First-principles data

- amorphous ternary oxide containing indium and zinc in a mole ratio of 1 to 1, O atom (bonded to 3 In and 1 Zn; 2.60 Å from the defect) at an O vacancy holding two H (charge +2; as one H on metal and a hydroxyl; the missing O was bonded to 4 In; nearest metals In at 1.9 Å, In at 2.2 Å, In at 2.3 Å, In at 2.3 Å and Zn at 3.5 Å): HSE06 on r2SCAN geometries (remark: such values missed their lab check; a learned potential made the glass; the sign means little, as η is near 1) C_Q(¹⁷O) 2.93 MHz
- reaction of the F⁻ anion with Sn(OH)3–OSn(OH)3 (model compound for SnO2) that cleaves the Sn–O linkage in water, 6 extra explicit H2O, [etchant] = 1 M, incoming ligand coordinates to the metal first: ωB97M-V/SMD//B3LYP-D4 (remark: this method missed its lab check; rough, as its top isn't a saddle; a lower path may exist; the metal has fewer neighbors than in many solids, so may react far more easily than its film; the metal may hold too few waters; ωB97M-V's barriers on metals are below measured ones; forms with a further bridge, which can be much lower, were left out) ΔE‡_elec(gas) contribution to ΔG‡ (25 °C) 112.4 kJ mol⁻¹, implicit solvation term in ΔG‡ (25 °C) -20.9 kJ mol⁻¹, ZPE correction to the activation free energy at 25 °C -4.3 kJ mol⁻¹, thermal contribution to the activation enthalpy (excluding zero-point energy) at 25 °C 0.7 kJ mol⁻¹, entropic contribution (−TΔS‡) to the Gibbs free energy of activation at 25 °C -3.3 kJ mol⁻¹